Calculated properties

PBEsol gives the (11-20) surface of HfZrCN (space group R3m) (4.9 Å film) (remark: doubtful: it includes the strain energy of another functional's geometry) a γ_surf of 3.61 J/m².

LDA predicts that the (10-10) face of Ta2NbC3 (space group P-3m1) (thickness t = 10.8 Å) has a γ_surf of 3.90 J/m².

SevenNet-l3i5 (machine-learned potential) predicts that the (11-20) face of ordered In0.2Ga0.8Sb (space group R3m) (thickness t = 8.9 Å) has a γ_surf of 0.33 J/m².

BKS (force field) gives the (100) surface of alpha-cristobalite SiO2 (space group P43212) (7.6 Å film) a γ_surf of 1.82 J/m². Measurements on SiO2 (phase not stated) find a mean surface energy of 0.287 J/m².

PBE gives the (10-10) face of fully lithiated graphite (LiC6) (thickness t = 7.5 Å) (remark: doubtful: it includes the strain energy of another functional's geometry) a γ_surf of 3.79 J/m².

PBEsol gives the (11-20) face of MgCd4Se3Te2 (space group R3m) (thickness t = 6.6 Å) a γ_surf of 0.34 J/m².

PBE gives the (010) face of ordered Mg0.5Zn0.5O (space group C2/m) (thickness t = 6.0 Å) (remark: doubtful: it includes the strain energy of another functional's geometry) a γ_surf of 1.69 J/m².

vdW-DF-C09 predicts that the (11-20) surface of ScAlN2 (space group P3m1) (5.0 Å film) (remark: doubtful: it includes the strain energy of another functional's geometry) has a γ_surf of 2.02 J/m².

r2SCAN gives the (010) face of ZrTa2C3 (space group Immm) (thickness t = 6.8 Å) (remark: doubtful: it includes the strain energy of another functional's geometry) a γ_surf of 1.59 J/m².

revTPSS gives the (010) face of ordered In0.25Ga0.75As (space group Cm) (thickness t = 10.4 Å) (remark: doubtful: it includes the strain energy of another functional's geometry) a γ_surf of 0.45 J/m².

PBE predicts that the (11-20) face of Ge3C (space group P3m1) (thickness t = 5.4 Å) has a γ_surf of 0.56 J/m².

MACE-MPA-0 (machine-learned potential) predicts that the (10-10) face of Ni6Ge2P (space group P-62m) (thickness t = 5.3 Å) has a γ_surf of 1.61 J/m².

PBEsol gives the (111) face of CaCd3 (space group Pm-3m) (thickness t = 7.9 Å) a γ_surf of 0.58 J/m².

PET-OMat-S+D3(BJ) (machine-learned potential) predicts that the (11-20) face of Al2NP (space group R3m) (thickness t = 6.9 Å) has a γ_surf of 0.82 J/m².

LDA gives the (100) face of gallium(III) sulfide (space group Imm2) (thickness t = 5.4 Å) a γ_surf of 0.67 J/m².

MACE-MPA-0 (machine-learned potential) predicts that the (10-10) face of Fe2P-type Pt2Ge (space group P-62m) (thickness t = 5.9 Å) has a γ_surf of 1.28 J/m².

revPBE+D3(BJ) gives the (11-20) face of ilmenite-type lithium metaarsenate (space group R-3) (thickness t = 7.2 Å) (remark: doubtful: it includes the strain energy of another functional's geometry) a γ_surf of 1.41 J/m².

PBE predicts that the (110) face of L10 NiFe (space group P4/mmm) (thickness t = 7.1 Å) has a γ_surf of 2.35 J/m².

PBEsol gives the (110) face of rock-salt cesium chloride (space group Fm-3m) (thickness t = 7.5 Å) (remark: doubtful: it includes the strain energy of another functional's geometry) a γ_surf of 0.21 J/m².

PBEsol gives the (110) face of YPaO4 (space group I41/amd) (thickness t = 3.8 Å) a γ_surf of 1.14 J/m².

PBE gives the (111) face of L12 Fe3Ni (thickness t = 8.1 Å) (remark: doubtful: it includes the strain energy of another functional's geometry) a γ_surf of 2.03 J/m².

PET-OMAD-S (machine-learned potential) gives the (010) face of Ta3CN2 (space group Amm2) (thickness t = 18.5 Å) a γ_surf of 3.20 J/m².

PET-OMat-S (machine-learned potential) gives the (101) face of ordered Sr0.5Ba0.5H2 (space group P4/mmm) (thickness t = 14.1 Å) a γ_surf of 0.26 J/m².

PW91 gives the (11-20) surface of PbSiC2 (space group P3m1) (3.4 Å film) a γ_surf of 0.91 J/m².

MACE-MPA-0 (machine-learned potential) gives the (100) surface of HfTi2 (space group C2/m) (5.3 Å film) a γ_surf of 1.90 J/m².

PBEsol predicts that the (110) face of fcc cobalt (thickness t = 4.9 Å) has a γ_surf of 2.89 J/m². As measured, Co (Fm-3m) has a mean surface energy of 1.95 J/m² (solid-vapour, near melting point).

MACE-MPA-0 (machine-learned potential) gives the (010) surface of TaNbAsP (space group Imm2) (3.4 Å film) a γ_surf of 1.76 J/m².

PET-MAD-S 1.6 (machine-learned potential) predicts that the (100) face of bismuth trifluoride (space group Pnma) (thickness t = 9.8 Å) has a γ_surf of 0.56 J/m².

PBEsol predicts that the (11-20) face of K2Sn2CTe (space group P3m1) (thickness t = 3.8 Å) has a γ_surf of 0.18 J/m².

PBEsol gives the (110) face of Ti2MoAl (space group Fm-3m) (thickness t = 4.4 Å) a γ_surf of 2.28 J/m².

PBEsol predicts that the (100) face of TiVO4 (space group P-421m) (thickness t = 9.1 Å) has a γ_surf of 0.70 J/m².

PET-OMat-S (machine-learned potential) predicts that the (010) face of CdHg2Zn2Te5 (space group Imm2) (thickness t = 4.5 Å) has a γ_surf of 0.13 J/m².